When Na2CaSnCl6 (R3) is calculated with hybrid DFT (HSE06), the theoretical smallest direct gap is 4.702 eV.
We ran DFT-PBEsol on ScTiN (P$\bar{6}$m2, No. 187) and found that its shear modulus (Hill average) is 84.41 GPa, its Young's modulus (Hill average) is 209.0 GPa, its elastic constant C11 is 312.0 GPa, its elastic constant C12 is 80.60 GPa, its elastic constant C13 is 42.86 GPa and its elastic constant C33 is 253.5 GPa.